We ran DFT-r2SCAN on ScRh2Sn (No. 139) (remark: metallic, and in good metals electrons carry most of the heat) and found that its Pugh's ductility index (B/G) is 2.17, its longitudinal wave velocity is 5.45 km/s, its shear sound velocity is 2.92 km/s, its Debye velocity is 3.26 km/s, its Debye temperature θD is 382 K and its theoretical minimum κL is 0.97 W/m-K.
We ran DFT-r2SCAN on SrPt4Sn12 (Im-3) and found that its interband ε2 at 0.5 eV is 154, its interband ε2 at 0.75 eV is 84, its interband ε2 at 1 eV is 51, its interband ε2 at 1.25 eV is 28, its interband ε2 at 1.5 eV is 17 and its interband ε2 at 2 eV is 18.
We ran DFT-HSE06 on C13H17ClN4O3 (P-1) and found that its calculated minimum vertical gap between the valence and conduction bands is 3.25 eV and its calculated band gap including spin-orbit coupling is 3.23 eV.
When Pb2Br3F (No. 12) is calculated with DFT-HSE06, the calculated minimum vertical gap between the valence and conduction bands is 3.34 eV, the calculated band gap including spin-orbit coupling is 3.00 eV and the calculated minimum vertical band gap in the presence of SOC is 3.00 eV.
We ran r²SCAN+rVV10 on BaSn2P2 (P42mc) and found that its centroid of the occupied P 3p PDOS (E_VBM = 0) is -2.03 eV.
When Ti2VIr5 (No. 55) is calculated with DFT-r2SCAN, the V/N is 14.3 Å³/atom.
We ran DFT-r2SCAN on Th2Au3Zn (No. 44) and found that its 6d-projected local density of states at the Fermi level per eV per thorium atom is 0.91, its 5f-projected local density of states at the Fermi level per eV per thorium atom is 0.30, its 5d-projected local density of states at the Fermi level per eV per gold atom is 0.071 and its 3d-projected local density of states at the Fermi level per eV per zinc atom is 0.009.
When C2H14F2Fe2N2O10S2 (No. 2) is calculated with r²SCAN+U+rVV10, the 2p orbital population per C atom (occupied states) is 2.8, the centroid of the occupied C 2p PDOS (E_VBM = 0) is -6.65 eV, the 2p orbital population per O atom (occupied states) is 5.0, the centroid of the occupied O 2p PDOS (E_VBM = 0) is -5.05 eV, the 3p orbital population per S atom (occupied states) is 1.2 and the centroid of the occupied S 3p PDOS (E_VBM = 0) is -8.03 eV.
When YHf4Rh5 (No. 123) is calculated with DFT-r2SCAN, the average atomic basin volume of yttrium from Bader analysis is 15.7 Å^3, the average atomic basin volume of hafnium from Bader analysis is 13.1 Å^3 and the average atomic basin volume of rhodium from Bader analysis is 22.2 Å^3.
We ran DFT-r2SCAN on SrTaO2N (Pmc21) and found that its VB1–VB2 splitting is 0.96 eV.
We ran DFT-r2SCAN on Au7In2SnSb2 (No. 12) and found that its average atomic basin volume of gold from Bader analysis is 22.6 Å^3, its average atomic basin volume of indium from Bader analysis is 22.7 Å^3, its average atomic basin volume of tin from Bader analysis is 17.8 Å^3 and its average atomic basin volume of antimony from Bader analysis is 26.3 Å^3.
When Zr6IrAu (No. 139) is calculated with DFT-r2SCAN, the V/N is 20.8 Å³/atom.